DFT results

formula  symmetry  system  method  shortest distance from C to the nearest C [Å]  shortest distance from C to the nearest Sc [Å]  shortest distance from C to the nearest Al [Å]  shortest distance from Sc to the nearest Sc [Å]  shortest distance from Sc to the nearest Al [Å]  shortest distance from Al to the nearest Al [Å]
Al3Sc (scandium trialuminide)  Pm-3m  randomly distributed C interstitials, 2.9 defects per 100 lattice sites  PBEsol  2.99  2.14  2.01  3.84  2.79  2.80